Computed values

Compound & Case & Method & Remark & Result \\
\hline
Mo(CO)$_{2}$(ads) → Mo(CO)(ads) + CO(ads) on Si-terminated t-MoSi$_{2}$(112) & - & harmonic transition-state theory on rev-vdW-DF2 & this method missed its lab check on barriers & log10 of the forward rate constant in s⁻¹ (200 °C) -3.9; log10 of the forward rate constant in s⁻¹ (300 °C) -1.0; log10 of the forward rate constant in s⁻¹ (400 °C) 1.0; log10 of the backward rate constant in s⁻¹ (300 °C, per site at unit coverages) 9.5 \\
the aqueous cleavage of the Si-Si bond of Si(OH)3-SiH3 (a cluster model of silicon) by OH⁻ & 3 further explicit waters, etchant at 1 mol/L, associative path & ωB97M-V/SMD//B3LYP-D4 & this method missed its lab check & Gibbs energy of the reactant complex relative to the separated reactants (25 °C) -14.1 kJ/mol; Gibbs energy of the first transition state relative to the separated reactants (Si-O forms and H transfer, 25 °C) 31.3 kJ/mol; Gibbs energy of the first intermediate relative to the separated reactants (adduct, 25 °C) 12.2 kJ/mol; Gibbs energy of the second transition state relative to the separated reactants (Si-Si breaks, 25 °C) 14.7 kJ/mol; Gibbs energy of the second intermediate relative to the separated reactants (with the bond broken and a new group on the center, 25 °C) -25.1 kJ/mol; Gibbs energy of the third transition state relative to the separated reactants (H transfer, 25 °C) -19.0 kJ/mol \\